DFT results

orthorhombic CsAgZnSe$_{2}$ (cesium silver zinc selenide) in Cmme, #67, in the CsAuZnSe$_{2}$ lattice
functional: r2SCAN+D4
theoretical band gap: 2.30 eV

tetragonal TiCo$_{3}$ intermetallic in I4/mmm, #139
functional: PBEsol
theoretical band gap: 0.00 eV

trigonal Rh$_{2}$Ga$_{2}$Sn intermetallic in P-3m1, #164
functional: HSE06
energy of formation: -0.63 eV/atom

triclinic SnIn$_{5}$Sb$_{2}$AsTe in P1, #1
functional: TM
theoretical band gap: 0.00 eV

Mn5Ge in R32
functional: MACE-MPA-0 (machine-learned potential)
remark: not the ground state
volume: 11.4 Å³/atom

In2Ga5P6Sb in R3m
functional: AM05
remark: doubtful: it includes the strain energy of another functional's geometry
energy of formation: -0.26 eV/atom

tetragonal YCr$_{2}$Si$_{2}$ (yttrium chromium silicide) in I4/mmm, #139
functional: PBEsol+DMFT
largest lasting moment of a d shell in the paramagnet: 1.323 μB
largest instantaneous moment of a d shell: 2.383 μB
mass enhancement of the quasiparticles: 2.552

monoclinic Pb$_{2}$SnZnSe$_{4}$ (lead tin zinc selenide) in Pm, #6
functional: PBEsol
theoretical smallest direct gap: 1.271 eV

BaPtTeS6 in P312
functional: MS0
volume: 26.6 Å³/atom

orthorhombic NaBF$_{4}$, -1.2% uniaxial deformation along [001]
functional: HSE06@PBE
theoretical band gap: 10.39 eV

tetragonal K$_{4}$Cd$_{4}$As$_{2}$BiSb in I4mm, #107, -3.6% equibiaxial strain in (110), other strain components zero
functional: HLE16
theoretical band gap: 0.71 eV

triclinic BaCaP$_{2}$Te$_{3}$Se$_{3}$ in P1, #1
functional: rev-vdW-DF2
energy of formation: -0.76 eV/atom